rVV10 predicts that CoBa2I6 (space group C2/m) has a volume per atom of 38.7 Å³/atom.